| formula | symmetry | case | theory | remark | formation enthalpy [eV/atom] | experiment |
|---|---|---|---|---|---|---|
| FeB-type TiSi | Pnma | - | DFT (LDA) | doubtful: it includes the strain energy of another functional's geometry | -0.86 | formation enthalpy = -39.2 kcal/mol (298 K) |
| SnGeSSe3 | Cm | sheet, 1 layer | PBE+D3(BJ) | - | -0.20 | - |
| GaAl3As2P2 | Pm | - | SevenNet-0 (machine-learned potential) | - | -0.52 | - |
| Lu4AlGa3O12 (lutetium aluminum gallium oxide) | R3 | - | PBE+D3(BJ) | doubtful: it includes the strain energy of another functional's geometry | -2.78 | - |
| Ca2SnO4 (calcium tin oxide) | Pbam | - | DFT-PBE | doubtful: it includes the strain energy of another functional's geometry | -2.40 | - |
| Ta3WN4 (tantalum tungsten nitride) | Imm2 | - | DFT-r2SCAN | - | -1.06 | - |
| intermetallic AuCuSn2 | Imm2 | - | DFT-PBE | - | -0.11 | - |
| 2H-SnS2 | - | - | PBE+D3(BJ) | - | -0.53 | formation enthalpy = -149.8 kJ/mol (berndtite, 298 K) |
| hexagonal Pd2Ge | P-62m | - | DFT-r2SCAN | - | -0.53 | - |
| WMoTe4 (tungsten molybdenum telluride) | C2/m | 2D form, 1-layer slab | rev-vdW-DF2 | - | -0.07 | - |
| SnBiSbTe4 | R3m | - | PET-OMat-S (machine-learned potential) | doubtful: it includes the strain energy of another functional's geometry | -0.21 | - |
| Ge8S2Se3Te3 | Pm | - | DFT (LDA) | doubtful: it includes the strain energy of another functional's geometry | -0.11 | - |
| CuAlW2O8 (copper aluminum tungsten oxide) | C2/c | - | DFT-PBE | - | -2.11 | - |
| HfTiZr2O8 (hafnium titanium zirconium oxide) | C222 | - | vdW-DF-cx | - | -3.61 | - |
| AgIn | P3m1 | - | optB88-vdW | doubtful: it includes the strain energy of another functional's geometry | 0.06 | - |
| LiAgTaNbO6 | C2 | - | SevenNet-0 (machine-learned potential) | - | -2.22 | - |